Simulation summary

amorphous Al2O3 film surface with an areal OH density of 7.2/nm², reaction O-H* + MoO2Cl2 → O-MoO2Cl* + HCl at a full inhibitor layer of CF3COOH (bound by CF3COOH + OH* → C2O2F3* + H2O; 3.6 per nm²), less one molecule per cell,, in-plane cell area 1.11 nm²; optB88-vdW//r²SCAN+rVV10 (remark: not checked against measurements; one patch of a glass that a learned potential made; the slab has a lower form); saddle-point energy relative to the isolated reactants -0.28 eV; activation barrier relative to the adsorbed state 0.88 eV; ΔEr for forming the adsorbed products from the non-interacting reactants -0.65 eV; reaction energy from the separated reactants to the separated products -0.21 eV